Calculated properties

Crystal	Functional	d(In–H) of the new bond in the first product [Å]	In–H Mayer bond order in the first product (new bond)	Charge on In in the first product from Hirshfeld population analysis [e]
the gas-phase ligand exchange InHCl2 + BH3 → InH2Cl + BH2Cl	ωB97X-D3(BJ)	1.70	0.95	0.55